Calculated properties

Crystal  Space group  Case  Functional  Remark  Result
Ni0.25Mn0.75WO4  P2/c  random alloy  r²SCAN+U  -  mean magnitude of m_s(Mn) inside atomic spheres 4.16 Bohr magnetons; mean magnitude of m_s(Ni) inside atomic spheres 1.72 Bohr magnetons
Ni2Ta9S6  P-62m  dilute B solute on S's site  DFT (r2SCAN)  with a chemical potential of -2.06 eV for the replaced atom  enthalpy of solution from the pure element 0.28 eV
Zn5Te4Se  P3m1  (10-10) surface, ending in Zn5Te5 over Zn5Te3Se2, from the bulk band edges  hybrid DFT (HSE06)  -  IP 5.58 eV
W3MnB4  Pmm2  (001) surface, ending in B over W and, on the other side, ending in B over W, W, B, B and Mn  DFT (r2SCAN)  -  γ_avg 2.59 J m⁻²; mean direction-averaged surface stress (tensile positive) 4.2 N/m